Na2TcO2 [C2/m] was studied in r²SCAN, where its density equals 4.32 g/cm³, its energy above competing phases equals 133 meV/atom and its cohesive energy equals 4.18 eV/atom.